## the reaction N2H4* → NH2NH* + H* on Ru(10-15) precovered with 1.2 dmpd per nm², 1.69 nm² cell, dmpd: 2,4-dimethylpentadienyl
harmonic transition-state theory on RPBE//rev-vdW-DF2 results
remark: any barrier to entering the layer is left out
log10 of the reaction probability per collision from the gas (300 °C, if the layer doesn't block it): -1.6

## RuCl2(CO)3* → RuCl(CO)3* + Cl* on Ru/Si-terminated CsCl-type RuSi(110) with 4.1 I/nm² preadsorbed, 0.97 nm² cell
harmonic transition-state theory on r2SCAN+rVV10//rev-vdW-DF2 results
remark: the same calculation in rev-vdW-DF2 missed its lab check on clean surfaces' barriers; any barrier to entering the layer is left out; may be too fast, as any rise to the separated fragments isn't counted
log10 of the reaction probability per collision from the gas (300 °C, if the layer doesn't block it): 0.0

## the reaction SiH3Cl* → SiH3* + Cl* on Ni-terminated δ-Ni2Si(100) (axes b < a < c) precovered with 2.9 CH2CHCH2 per nm², 1.05 nm² cell
harmonic transition-state theory on optB88-vdW//rev-vdW-DF2 results
remark: the same calculation in rev-vdW-DF2 missed its lab check on clean surfaces' barriers; the barrier may be too high, as the path starts above the reactants' lowest state; the layer rearranges into a higher form than its reference, and a lower one may exist; the barrier may be too low, as DFT didn't follow the whole path
log10 of the reaction probability per collision from the gas (300 °C, if the layer doesn't block it): -3.2

## the reaction Cu(dmap)2* → Cu(CH3N(CH3)CH2C(CH3)O)(dmap)* + H* on Al/Cu-terminated θ-CuAl2(101), dmap: 1-dimethylamino-2-propoxide
harmonic transition-state theory on RPBE//rev-vdW-DF2 results
remark: the barrier may be far too high, as the path may not begin at the reactant's lowest pose; it probably has a faster way to split
log10 of the reaction probability per collision from the gas (300 °C): 0.0

## decomposition of adsorbed TaCl5 to adsorbed TaCl4 and adsorbed Cl on aluminum-terminated Al3Ta(110) with 17.2 preadsorbed aluminum atoms per square nanometer, 1.4 nm² cell
harmonic transition-state theory on RPBE//rev-vdW-DF2 results
remark: no saddle was found on the path; may be too fast, as any rise to the separated fragments isn't counted
log10 of the reaction probability per collision from the gas (300 °C): -10.2

## dissociation of adsorbed CH3CH2OH into adsorbed CH3CH2O and H on CH2CHCH2-precovered Mo(110) (2.7 CH2CHCH2 per nm²), 1.12 nm² cell
harmonic transition-state theory on r2SCAN+rVV10//rev-vdW-DF2 results
remark: the same calculation in rev-vdW-DF2 missed its lab check on clean surfaces' barriers; any barrier to entering the layer is left out
log10 of the reaction probability per collision from the gas (300 °C, if the layer doesn't block it): 0.0

## the reaction Al(CH3)2Cl* → Al(CH3)2* + Cl* on Al/Ir-terminated IrAl(110) precovered with 7.8 Cl per nm², 1.02 nm² cell
harmonic transition-state theory on RPBE//rev-vdW-DF2 results
remark: the layer rearranges into a higher form than its reference, and a lower one may exist; no saddle was found on the path; may be too fast, as any rise to the separated fragments isn't counted
log10 of the reaction probability per collision from the gas (300 °C, if the layer doesn't block it): -40.8

## SiH2Cl2* → SiH2Cl* + Cl* on Ni/Si-terminated NiSi(111) with 8.6 preadsorbed CO per nm², 1.16 nm² cell
harmonic transition-state theory on optB88-vdW//rev-vdW-DF2 results
remark: the same calculation in rev-vdW-DF2 missed its lab check on clean surfaces' barriers; the barrier may be too high, as the path starts above the reactants' lowest state; the layer rearranges into a higher form than its reference, and a lower one may exist
log10 of the reaction probability per collision from the gas (300 °C, if the layer doesn't block it): -28.6

## elementary step H2O(ad) → OH(ad) + H(ad) on acac-modified Ir(211) (ligand density 1.6 nm⁻²), 1.82 nm² cell, acac: acetylacetonate
harmonic transition-state theory on rev-vdW-DF2 results
remark: this method missed its lab check on clean surfaces' barriers; the layer has a lower arrangement that the search missed; counts from the reactant's rearranged layer; the top may be too high, as its layer is in a higher form than the reactant's; the search may have missed a lower arrangement of the layer; any barrier to entering the layer is left out
log10 of the reaction probability per collision from the gas (300 °C, if the layer doesn't block it): -1.6

## the reaction Pt(CH3)3(Cp)* → Pt(CH2)(CH3)2(Cp)* + H* on Si-terminated PtSi(011) (axes b < a < c) precovered with 3.8 CH3 per nm², 1.58 nm² cell
harmonic transition-state theory on RPBE//rev-vdW-DF2 results
remark: may be too fast, as any rise to the separated fragments isn't counted
log10 of the reaction probability per collision from the gas (300 °C, if the layer doesn't block it): -22.3

## decomposition of surface-bound HCHO to surface-bound HCO and H on Rh(111) with 11.9 coadsorbed F atoms per nm², 1.01 nm² cell
harmonic transition-state theory on RPBE//rev-vdW-DF2 results
remark: the barrier may be too high, as the path starts above the reactants' lowest state; any barrier to entering the layer is left out; only an estimate, as no saddle converged
log10 of the reaction probability per collision from the gas (300 °C, if the layer doesn't block it): -14.1

## the reaction Ni(dmap)2* → Ni(dmap)* + dmap* on Al/Ni-terminated NiAl(110) precovered with 1.8 CH3CH(CH2)CH3 per nm², 1.64 nm² cell, dmap: 1-dimethylamino-2-propoxide
harmonic transition-state theory on rev-vdW-DF2 results
remark: this method missed its lab check on clean surfaces' barriers; the path may rise further; any barrier to entering the layer is left out; only an estimate, as no saddle converged; may be too fast, as any rise to the separated fragments isn't counted; DFT didn't follow the whole path
log10 of the reaction probability per collision from the gas (300 °C, if the layer doesn't block it): 0.0

## SiHCl3(ads) → SiCl3(ads) + H(ads) on Si-terminated CoSi2(111), acac-precovered at 3.4 nm⁻², 1.49 nm² cell, acac: acetylacetonate
harmonic transition-state theory on RPBE//rev-vdW-DF2 results
remark: the layer has a lower arrangement that the search missed; counts from the reactant's rearranged layer; the barrier may be too low, as DFT didn't follow the whole path; a lower path may have been missed; may be too fast, as any rise to the separated fragments isn't counted
log10 of the reaction probability per collision from the gas (300 °C, if the layer doesn't block it): -31.0

## cleavage of Si2Cl6* into SiCl2SiCl3* and Cl* on the (100) face of Co/Si-terminated CoSi predosed with 1.3 iPr-amd per square nanometre, 1.56 nm² cell, iPr-amd: N,N'-diisopropylacetamidinate
harmonic transition-state theory on RPBE//rev-vdW-DF2 results
remark: may be too fast, as any rise to the separated fragments isn't counted
log10 of the reaction probability per collision from the gas (300 °C, if the layer doesn't block it): -18.4

## Si3H8(ads) → SiH3SiH2(ads) + SiH3(ads) on NbSi2(10-12) (Si termination, I precoverage 5.2 nm⁻²), 1.53 nm² cell
harmonic transition-state theory on rev-vdW-DF2 results
remark: this method missed its lab check on clean surfaces' barriers; DFT didn't follow the whole path
log10 of the reaction probability per collision from the gas (300 °C, if the layer doesn't block it): -8.4

## reaction Si3H8* → SiH3SiH2* + SiH3* on Si-terminated MnP-type RhSi(011) (axes b < a < c) precovered with 4.4 PF3 per nm², 1.58 nm² cell
harmonic transition-state theory on rev-vdW-DF2 results
remark: this method missed its lab check on clean surfaces' barriers; only an estimate, as no saddle converged
log10 of the reaction probability per collision from the gas (300 °C, if the layer doesn't block it): -7.8